DFT results

crystal; space group; theory; net spin moment [μB per atom]
Ti2GeSi; P21/m; r²SCAN; 0.00
Na₃Cu₂FeO₆; C2/m; r²SCAN+U; 0.00
tau-boride Ta₂Co₂₁B₆; -; r²SCAN; 0.86
ilmenite-type CuVO₃; R3̄; r²SCAN+rVV10; 0.00